Cs2PbCl6(110) (Fm-3m) covered by LiTa3O8(110) (C2/c) | r²SCAN+rVV10 with HSE06 band edges | valence band offset (LiTa3O8 relative to Cs2PbCl6): -0.78 eV | conduction band offset (LiTa3O8 relative to Cs2PbCl6): 1.70 eV
F-43m SiC(110) on F-43m ZnS(110) | r²SCAN+rVV10 with HSE06 band edges | valence band offset (SiC relative to ZnS): 0.40 eV | conduction band offset (SiC relative to ZnS): -0.78 eV
NaMgAs(001) (P4/nmm) covered by ZnTe(100) (F-43m) | r²SCAN+rVV10 with HSE06 band edges | valence band offset (ZnTe relative to NaMgAs): 0.06 eV | conduction band offset (ZnTe relative to NaMgAs): 0.34 eV
CdTe(100) (F-43m) covered by PbSe(100) (Fm-3m) | r²SCAN+rVV10 with HSE06 band edges | valence band offset (PbSe relative to CdTe): 0.60 eV
P3121 Te(10-10) on Cmcm DyCl3(001) | r²SCAN+rVV10 with HSE06 band edges (remark: 4f levels left out) | valence band offset (Te relative to DyCl3): 3.90 eV | conduction band offset (Te relative to DyCl3): -0.48 eV
CdTe(110) (F-43m) covered by CaF2(110) (Fm-3m) | r²SCAN+rVV10 with HSE06 band edges | valence band offset (CaF2 relative to CdTe): -4.54 eV | conduction band offset (CaF2 relative to CdTe): 3.66 eV
Amm2 BaTiO3(010) on Pnma LaScO3(100) | r²SCAN+rVV10 with HSE06 band edges | valence band offset (BaTiO3 relative to LaScO3): 0.04 eV | conduction band offset (BaTiO3 relative to LaScO3): -2.28 eV
F-43m BeSe(111)A on R-3m Tl2O(0001) | r²SCAN+rVV10 with HSE06 band edges | valence band offset (BeSe relative to Tl2O): 0.33 eV | conduction band offset (BeSe relative to Tl2O): 2.71 eV
HfO2(001) (P4_2/nmc) covered by NaN3(01-12) (R-3m) | r²SCAN+rVV10 with HSE06 band edges | valence band offset (NaN3 relative to HfO2): 0.89 eV | conduction band offset (NaN3 relative to HfO2): -0.18 eV
I-42d CuGaSe2(110) on I-42d ZnSnP2(110) | HSE06 (remark: not checked against measurements) | valence band offset (CuGaSe2 relative to ZnSnP2): 0.06 eV | conduction band offset (CuGaSe2 relative to ZnSnP2): -0.29 eV
I-42d ZnSnP2(110) on Pnma La2TiO5(001) | r²SCAN+rVV10 with HSE06 band edges | valence band offset (ZnSnP2 relative to La2TiO5): 2.69 eV | conduction band offset (ZnSnP2 relative to La2TiO5): -0.69 eV
BAs(110) (F-43m) covered by Na2S5(110) (Pnma) | r²SCAN+rVV10 with HSE06 band edges | valence band offset (Na2S5 relative to BAs): -0.59 eV | conduction band offset (Na2S5 relative to BAs): 0.44 eV
AgTcO4(001) (I4_1/a) covered by TiS3(001) (P2_1/m) | r²SCAN+rVV10 with HSE06 band edges | valence band offset (TiS3 relative to AgTcO4): 1.65 eV | conduction band offset (TiS3 relative to AgTcO4): 0.22 eV
InSb(100) (F-43m) covered by CsF(100) (Fm-3m) | r²SCAN+rVV10 with HSE06 band edges | valence band offset (CsF relative to InSb): -3.84 eV | conduction band offset (CsF relative to InSb): 3.42 eV
CuAlO2(10-10) (P6_3/mmc) covered by Ca3WO6(001) (P2_1/c) | r²SCAN+rVV10 with HSE06 band edges | valence band offset (Ca3WO6 relative to CuAlO2): -1.77 eV | conduction band offset (Ca3WO6 relative to CuAlO2): -0.65 eV
P63/mmc Al5C3N(0001) on Cmcm InVO4(010) | r²SCAN+rVV10 with HSE06 band edges | valence band offset (Al5C3N relative to InVO4): 3.52 eV | conduction band offset (Al5C3N relative to InVO4): 1.18 eV